We ran r2SCAN+rVV10 on a single Bi adatom on Si(100)-(2×1), with one Cl on each dimer atom (remark: this method missed its lab check on metal adatoms; one such structure, met by chance) and found that its atomic adsorption energy with respect to the isolated atom, once incorporated into or reconstructing the surface is -1.151 eV.
When a single Mo atom adsorbed on a pseudomorphic Rh bilayer on Cu(111) is calculated with r2SCAN+rVV10 (remark: this method missed its lab check on metal adatoms; probably depends on the cell's size; the slab's magnetism may be an artefact; the added element's arrangement is assumed; one such structure, met by chance), the atomic adsorption energy with respect to the isolated atom, once incorporated into or reconstructing the surface is -6.657 eV.
We ran PBEsol on a single Ti adatom on Pd(100) (remark: the same calculation in r2SCAN+rVV10 missed its lab check on metal adatoms; one such structure, met by chance) and found that its atomic adsorption energy with respect to the isolated atom, once incorporated into or reconstructing the surface is -8.109 eV.
When a single Mo atom adsorbed on the Au(111) surface at a biaxial tensile strain of 3% is calculated with r2SCAN+rVV10 (remark: this method missed its lab check on metal adatoms; functionals disagree on its spin; one such structure, met by chance), the atomic adsorption energy with respect to the isolated atom, once incorporated into or reconstructing the surface is -3.780 eV.